DFT results

formula; symmetry; case; theory; remark; result
bare Si(100) in the p(2×2) buckled-dimer reconstruction; -; "surface Si atom (bonded to 3 Si, and to Ta of the adsorbate; 0.3 Å below the adsorbate-free surface's top heavy atom) beside intact adsorbed TaF5, 0.85 nm⁻² coverage"; r²SCAN on r²SCAN+rVV10 geometries; partly dissociated, with a bond stretched by over 18%; "ground-state partial charge on Si from Bader analysis -0.08 e; Bader atomic charge q(Si) in the core-hole final state, hole charge counted -1.36 e"
bare β-Si3N4(0001); -; "surface Si atom (bonded to 3 N, and to C of the adsorbate; 0.3 Å below the adsorbate-free surface's top heavy atom) beside intact adsorbed acetylacetone (enol), coverage 0.67 per nm²"; r²SCAN on r²SCAN+rVV10 geometries; "the surface is metastable, as it has a lower form; at best metastable, as a reacted form is lower"; "ground-state partial charge on Si from Bader analysis 2.97 e; Bader atomic charge q(Si) in the core-hole final state, hole charge counted 2.65 e"
dried amorphous SiO₂ substrate with exposed, strained silicon sites and 1.4 × 10¹⁴ free OH groups per cm²; -; "surface Si atom (bonded to 4 O, and to F of the adsorbate; 1.5 Å below the adsorbate-free surface's top heavy atom) beside intact adsorbed HfF4, 0.69 nm⁻² coverage"; r²SCAN on r²SCAN+rVV10 geometries; "one small patch, and a learned potential made the glass; the surface is metastable, as it has a lower form; partly dissociated, with a bond stretched by over 18%; at best metastable, as a reacted form is lower"; "ground-state partial charge on Si from Bader analysis 3.23 e; Bader atomic charge q(Si) in the core-hole final state, hole charge counted 3.37 e"
pristine α-Al₂O₃(0001); -; "Si atom (in C3H9OSi; bonded to O and 2 C, and to O of the surface) of reacted SiMe3(OMe) (split into C3H9OSi (on Al and O) and CH3 (on Al)), 0.73 nm⁻² coverage"; r²SCAN on r²SCAN+rVV10 geometries; other products may be lower; "ground-state partial charge on Si from Bader analysis 2.96 e; Bader atomic charge q(Si) in the core-hole final state, hole charge counted 2.44 e; Bader electron gain ΔN of the adsorbate in response to core ionization (overestimates the transferred charge) 0.27"
O(2×2)/Ru(0001) surface with hcp-site O at 1/4 ML coverage; -; Si atom (bonded to 3 H and N) of intact adsorbed SiH3(NMe2), 0.99 nm⁻² coverage; r²SCAN on r²SCAN+rVV10 geometries; at best metastable, as a reacted form is lower; "ground-state partial charge on Si from Bader analysis 2.69 e; Bader atomic charge q(Si) in the core-hole final state, hole charge counted 1.84 e; Bader electron gain ΔN of the adsorbate in response to core ionization (overestimates the transferred charge) 0.44"
(2×2)-O_fcc/Ir(111) at θ_O = 0.25; -; Si atom (bonded to 2 H and 2 I, and to O of the surface) of intact adsorbed SiH2I2, 0.98 nm⁻² coverage; r²SCAN on r²SCAN+rVV10 geometries; at best metastable, as a reacted form is lower; "ground-state partial charge on Si from Bader analysis 2.43 e; Bader atomic charge q(Si) in the core-hole final state, hole charge counted 1.48 e; Bader electron gain ΔN of the adsorbate in response to core ionization (overestimates the transferred charge) 0.75"
bare (010) surface of NiSi (space group Pnma, b < a and b < c); -; "surface Si atom (bonded to 4 Ni and Si, and to Cl of the adsorbate; 0.1 Å above the adsorbate-free surface's top heavy atom; one of 3 alike) beside reacted InCl3 (split into In (on Ni) and 3 × Cl (on Si)), 0.89 nm⁻² coverage"; r²SCAN on r²SCAN+rVV10 geometries; "the thin slab distorts; the surface is metastable, as it has a lower form; other products may be lower"; "ground-state partial charge on Si from Bader analysis 0.82 e; Bader atomic charge q(Si) in the core-hole final state, hole charge counted 0.03 e"
4H-SiC; -; F interstitial (Fᵢ), 4H polytype, charge -1, atom: Si with 1 F at 1.87 Å and 4 C at 1.91 to 1.94 Å, 1.9 Å from the defect; DFT-r2SCAN; -; "ground-state q_Bader(Si) 2.75 e; change in Si Bader charge relative to the perfect crystal 0.02 e"
WC; P6̄m2, no. 187; vacancy-mediated Si diffusion, substituting for C, as a complex with a vacant C site; DFT-r2SCAN; -; "QTAIM (Bader) net atomic charge of Si at the saddle point 0.27 e; magnetic moment of Si at the transition state 0.0 Bohr magnetons; V_rel (saddle point) 10.5 Å3; shortest Si–W separation in the transition-state geometry 2.31 angstrom; shortest Si–C separation in the transition-state geometry 2.87 angstrom"
H:Si₀.₅Ge₀.₅(100)-(2×1) with both atoms of every dimer singly H-terminated; -; "surface Si atom (bonded to 3 Ge, and to O of the adsorbate; level with the adsorbate-free surface's top heavy atom) beside reacted acetone (turned into C3H7O (with H from the slab, on Si)), 0.82 nm⁻² coverage"; r²SCAN on r²SCAN+rVV10 geometries; "one random arrangement of the alloy; other products may be lower"; "ground-state partial charge on Si from Bader analysis 1.20 e; Bader atomic charge q(Si) in the core-hole final state, hole charge counted 0.47 e"
Si₂N₂O; Cmc2₁, no. 36; oxygen–silicon divacancy (V_O–V_Si), charge -2, atom: Si with 3 N at 1.62 to 1.77 Å and 1 O at 1.67 Å, 3.0 Å from the defect; DFT-r2SCAN; the vacancy's electrons may be shared out unevenly; "ground-state q_Bader(Si) 3.11 e; change in Si Bader charge relative to the perfect crystal -0.02 e"
InP; F4̄3m, no. 216; Si substituting for P at the (111) coherent twin boundary, rotation twin, q = -1; r²SCAN (VASP); -; "net atomic charge of Si from Bader analysis, site nearest the fault plane -0.4 e; minimum Si–In separation for the site nearest the fault plane 2.547 angstrom; off-center displacement of Si at the site closest to the fault plane 0.00 angstrom; Q_Bader(Si), far from the fault -0.4 e; minimum Si–In distance far from the fault plane 2.547 angstrom; off-center displacement of Si far from the fault 0.00 angstrom"
bare CoSi2(111), ending in a Si-Co-Si trilayer; -; "surface Si atom (bonded to 3 Co and 3 Si, and to O of the adsorbate; 0.1 Å below the adsorbate-free surface's top heavy atom) beside intact adsorbed acetic acid, coverage 0.91 per nm²"; r²SCAN on r²SCAN+rVV10 geometries; at best metastable, as a reacted form is lower; "ground-state partial charge on Si from Bader analysis 0.95 e; Bader atomic charge q(Si) in the core-hole final state, hole charge counted 0.14 e"
pristine Cu(111); -; Si atom (bonded to N and 3 C) of intact adsorbed SiMe3(NMe2), 1.14 nm⁻² coverage; r²SCAN on r²SCAN+rVV10 geometries; -; ground-state partial charge on Si from Bader analysis 2.85 e
Ti₂CN; I4₁/amd, no. 141; substitutional Si on the C site (Si_C), ordered phase of the alloy; DFT-r2SCAN; -; "QTAIM atomic charge q(Si) -1.07 e; atomic magnetic moment of silicon 0.0 Bohr magnetons; V_rel 11.2 Å3; d_min(Si-Ti) 2.29 angstrom"
HfSiO₄; I4₁/amd, no. 141; substitutional La on the Hf site (La_Hf), charge -1, atom: Si with 4 O at 1.61 to 1.63 Å, 3.1 Å from the defect; DFT-r2SCAN; -; "ground-state q_Bader(Si) 3.19 e; change in Si Bader charge relative to the perfect crystal 0.00 e"
TaN; P6̄m2, no. 187; substitutional Si on the N site (Si_N); DFT-r2SCAN; -; "QTAIM atomic charge q(Si) -0.67 e; atomic magnetic moment of silicon 0.0 Bohr magnetons; V_rel 12.3 Å3; d_min(Si-Ta) 2.34 angstrom; d_min(Si-N) 2.94 angstrom"
bare C54-TiSi2(001); -; "surface Si atom (bonded to 3 Si and 3 Ti, and to O and Ru of the adsorbate; 0.3 Å below the adsorbate-free surface's top heavy atom) beside reacted RuO4 (split into O3Ru (on Si and Ti) and O (on Si and Ti)), coverage 0.64 per nm²"; r²SCAN on r²SCAN+rVV10 geometries; "the thin slab distorts; the surface is metastable, as it has a lower form; other products may be lower"; "ground-state partial charge on Si from Bader analysis 0.52 e; Bader atomic charge q(Si) in the core-hole final state, hole charge counted -0.42 e"
Rh; Fm3̄m, no. 225; cleavage fracture on a (111) plane decorated with Si_Rh substitutional defects, silicon sheet concentration 4.0/nm², equivalent to 1 in every 4 primitive planar cells, neutral supercell, split at an interlayer distance of 2.19 Å and then relaxed, Si on the exposed face; DFT-r2SCAN; -; "QTAIM atomic charge q(Si) 0.60 e; d_min(Si-Rh) 2.533 angstrom; Si height above the topmost host atom -0.11 angstrom"
gaseous dimethoxydimethylsilane (SiMe2(OMe)2); -; Si atom (bonded to 2 O and 2 C), in the isolated-molecule limit; r²SCAN on r²SCAN+rVV10 geometries; -; "ground-state partial charge on Si from Bader analysis 3.00 e; Bader atomic charge q(Si) in the core-hole final state, hole charge counted 2.62 e"